DFT results

Ca3GeN3 (No. 148) was studied in HSE06, where its computed Eg equals 1.25 eV.